Computed values

An ultrathin sheet of TaSTe (space group R3m, rhombohedral) (4-layer-thick film) was studied in r2SCAN+D3(BJ), where its average DOS within approximately ±0.2 eV of the Fermi level equals 0.877 states/eV per atom.
The (010) face of PtAuSn₈ (space group C222, orthorhombic) (d_slab = 11.8 Å) was studied in r²SCAN, where its average DOS within approximately ±0.2 eV of the Fermi level equals 0.436 states/eV per atom.
A slab cut parallel to the (100) plane of SiO₂ (silica) (around 8 angstroms thick, outermost oxygen swapped out for selenium) was studied in DFT-LDA, where its average DOS within approximately ±0.2 eV of the Fermi level equals 0.086 states/eV per atom.
The (111) face of L12 Ni₃Fe (space group Pm3̄m, cubic) (d_slab = 4.1 Å) was studied in vdW-DF-C09, where its average DOS within approximately ±0.2 eV of the Fermi level equals 1.235 states/eV per atom, its spin polarisation of the electronic states near the Fermi level equals -67.87 % and its largest single-site spin moment (m_max) equals 2.859 μB.
Within GGA-PBEsol, the (100) face of TaSiAs (space group P4/nmm, tetragonal) (d_slab = 10.4 Å) is found to have an average DOS within approximately ±0.2 eV of the Fermi level of 0.443 states/eV per atom.
rock-salt ZrN (space group Fm-3m) was studied in GGA-PBE, where its average DOS within approximately ±0.2 eV of the Fermi level equals 0.323 states/eV per atom and its mean carrier speed at the Fermi energy equals 10.45 10⁵ m/s.
The (110) face of SrAg₂ (space group Imma, orthorhombic) (d_slab = 8.2 Å) was studied in GGA-PBE, where its average DOS within approximately ±0.2 eV of the Fermi level equals 0.492 states/eV per atom.
η-AuSn₄ (space group Ccce, orthorhombic) was studied in r²SCAN, where its average DOS within approximately ±0.2 eV of the Fermi level equals 0.405 states/eV per atom.
Within rev-vdW-DF2, TaNbN2 (space group Imm2) is found to have an average DOS within approximately ±0.2 eV of the Fermi level of 0.071 states/eV per atom.
A slab cut parallel to the (0001) plane of Te (tellurium) (around 14 angstroms thick, outermost tellurium swapped out for selenium) was studied in PBEsol+D3(BJ), where its average DOS within approximately ±0.2 eV of the Fermi level equals 0.388 states/eV per atom.
Within DFT-LDA, rutile VO2 (space group P42/mnm) is found to have an average DOS within approximately ±0.2 eV of the Fermi level of 0.589 states/eV per atom, a spin polarisation of the electronic states near the Fermi level of 51.26 % and a largest single-site spin moment (m_max) of 0.846 μB.
The (100) surface of CoPd (space group Pmmn) (4.0 Å film) was studied in optB88-vdW, where its average DOS within approximately ±0.2 eV of the Fermi level equals 1.313 states/eV per atom, its spin polarisation of the electronic states near the Fermi level equals -75.31 % and its largest single-site spin moment (m_max) equals 2.052 μB.
Within rev-vdW-DF2, the (001) face of MoAl₁₂ (space group Im3̄, cubic) (d_slab = 11.3 Å) is found to have an average DOS within approximately ±0.2 eV of the Fermi level of 0.452 states/eV per atom.
The (100) face of PdAu₃ (space group I4/mmm, tetragonal) (d_slab = 8.1 Å) was studied in LDA (VWN), where its average DOS within approximately ±0.2 eV of the Fermi level equals 0.357 states/eV per atom.
AuInTe₂ (space group P3m1, trigonal) was studied in GGA-PBEsol, where its average DOS within approximately ±0.2 eV of the Fermi level equals 0.243 states/eV per atom.
The (100) face of LaIrSi₃ (space group I4mm, tetragonal) (d_slab = 4.3 Å) was studied in GGA-PBE, where its average DOS within approximately ±0.2 eV of the Fermi level equals 0.656 states/eV per atom.
The (110) face of Heusler Ni₂MnSn (d_slab = 8.4 Å) was studied in r2SCAN+rVV10, where its average DOS within approximately ±0.2 eV of the Fermi level equals 0.572 states/eV per atom, its spin polarisation of the electronic states near the Fermi level equals -27.99 % and its largest single-site spin moment (m_max) equals 4.060 μB.
The (112̄0) face of RuCo₃Ni₂ (space group P3m1, trigonal) (d_slab = 7.6 Å) was studied in GGA-PBEsol, where its average DOS within approximately ±0.2 eV of the Fermi level equals 1.416 states/eV per atom, its spin polarisation of the electronic states near the Fermi level equals -49.26 % and its largest single-site spin moment (m_max) equals 1.917 μB.
Within PBEsol+D3(BJ), a slab cut parallel to the (001) plane of AgCuSn (thickness: approx. 13 Å) (remark: doubtful) is found to have an average DOS within approximately ±0.2 eV of the Fermi level of 0.348 states/eV per atom.
Within r2SCAN+rVV10, the (10-10) surface of hcp Cd (space group P63/mmc) (10.2 Å film) (remark: doubtful) is found to have an average DOS within approximately ±0.2 eV of the Fermi level of 0.320 states/eV per atom.
The (001) surface of Hf2TiCN2 (space group I4/mmm) (20.6 Å film) was studied in r2SCAN+SOC, where its average DOS within approximately ±0.2 eV of the Fermi level equals 0.264 states/eV per atom.
A slab cut parallel to the (001) plane of VNi₂ (around 8 angstroms thick, outermost nickel swapped out for platinum) was studied in DFT-LDA, where its average DOS within approximately ±0.2 eV of the Fermi level equals 1.071 states/eV per atom.
YCu (space group Pm-3m) was studied in GGA-PBE, where its average DOS within approximately ±0.2 eV of the Fermi level equals 0.598 states/eV per atom and its mean carrier speed at the Fermi energy equals 5.730 10⁵ m/s.
A sheet of 1T-TiSe2 (space group P-3m1) (1 layer) was studied in PBE+D2, where its average DOS within approximately ±0.2 eV of the Fermi level equals 0.288 states/eV per atom.